Computed values

## tetragonal Pt9SbY2 (No. 123), Sb-site Sn, on 1 of 4 sublattice sites
r²SCAN results
density of states within about 0.4 eV of the Fermi level: 0.481 states/eV per atom

## tetragonal CoNi9Pd2 (No. 123), neutral antisite Pd on the Ni sublattice (site 2 of 4), simulation box of 48 atoms
PBEsol results
density of states within about 0.4 eV of the Fermi level: 1.414 states/eV per atom
spin polarisation near the Fermi level: -62.78 %
net spin moment of the cell: 32.68 μB
largest spin moment on one atom: 1.829 μB

## tetragonal FePt2Ta (No. 139), neutral antisite Ta on the Pt sublattice, simulation box of 36 atoms
PBEsol results
density of states within about 0.4 eV of the Fermi level: 0.685 states/eV per atom
spin polarisation near the Fermi level: -31.66 %
net spin moment of the cell: 17.25 μB
largest spin moment on one atom: 2.268 μB

## HfTaB4 (P6/mmm)
PBEsol results
density of states within about 0.4 eV of the Fermi level: 0.223 states/eV per atom

## rhombohedral Ga5Mg6N (No. 167)
r²SCAN+SOC results
density of states within about 0.4 eV of the Fermi level: 0.253 states/eV per atom

## orthorhombic PbO2 (plumbic oxide) (No. 62), Pb-site Cd, 12.5% Cd doping
HSE12s results
density of states within about 0.4 eV of the Fermi level: 0.181 states/eV per atom

## rhombohedral BiTeY2 (No. 166), Te-site I, on 1 of 7 sublattice sites
LDA results
density of states within about 0.4 eV of the Fermi level: 0.471 states/eV per atom

## Sc2Ni6B (Fm-3m), C substituting for B, 1 in 4
PBEsol results
remark: doubtful: the average over energy may be far from the value at the Fermi level itself, and can even change the other way
density of states within about 0.4 eV of the Fermi level: 0.478 states/eV per atom